DFT (PBEsol) run on cubic perovskite RbZnF3 (Pm-3m), +2% biaxial strain in the (110) plane finished: elastic strain energy = 4.096 meV atom⁻¹
PBE+D2 run on LiMgAs (F-43m), -0.75% uniaxial strain along [001] finished: volume per atom = 19 Å^3/atom
HSE06@PBE run on HfGe3O8 (P-4m2), at 12 GPa finished: calculated energy band gap = 4.5 eV
DFT (PBEsol) run on Ti3MoSi4 (Pmmm), -1.5% biaxial strain in the (010) plane finished: near-Fermi-level density of states (DOS, window half-width ≈ 0.2 eV) = 0.608 states/eV per atom, average in-plane stress (σxx + σyy)/2 (tensile > 0) = -4.830 GPa
DFT (PBE) run on hexagonal close-packed Y finished: near-Fermi-level density of states (DOS, window half-width ≈ 0.2 eV) = 2.003 states/eV per atom, average band velocity magnitude at EF = 2.658 10⁵ m/s
LDA (VWN) run on WMoS3Te (P3m1), -1.5% biaxial strain in the (0001) plane finished: calculated minimum vertical band gap = 1.071 eV
r2SCAN meta-GGA run on B-Ta2O5 finished: average electron effective mass = 1.98 m_0
RPBE+D3 run on Be2BiBr (P3m1) finished: near-Fermi-level density of states (DOS, window half-width ≈ 0.2 eV) = 0.125 states/eV per atom
HSEsol run on MgCd2ZnO4 (P3m1), -1.5% biaxial strain in the (0001) plane finished: calculated minimum vertical band gap = 1.326 eV
DFT (PBE) run on rock-salt SrTe finished: average electron effective mass = 0.32 m_0
DFT-LDA run on CPb3 (Pm) (remark: doubtful: it includes the strain energy of another functional's geometry) finished: ΔEf = 0.7 eV atom⁻¹
mBJ run on Ga3AlIn2N6 (P31m), +3% uniaxial strain along [1-100], other dimensions held finished: hole eff. mass (directional harmonic avg.) = 0.568 m_0